DFT results

Compound, System, Functional, Lowest zone-center optical phonon frequency (negative if imaginary) [cm⁻¹]
WTe2, "free-standing 2D crystal, +3% biaxial strain in its plane", WC, 115.6